{"compound": "a-InGaZnO4 obtained at a quenching rate of 3 K ps⁻¹", "system": "O atom (neighbours Zn at 2.08 Å (which has 4 O), Ga at 2.13 Å (4 O), In at 2.16 Å (6 O), In at 2.17 Å (5 O); 2.52 Å from the defect) at interstitial H (charge -1; as H on metal; nearest metals Ga at 1.6 Å, Zn at 1.8 Å, Zn at 2.5 Å, Ga at 2.6 Å and Zn at 2.7 Å)", "method": "LAK on r²SCAN geometries", "remark": "such values missed their lab check; a learned potential made the glass; usually not the lowest form at this charge", "electric quadrupole coupling constant C_Q of the O-17 nucleus [MHz]": 3.79, "quadrupole asymmetry parameter η": 0.87}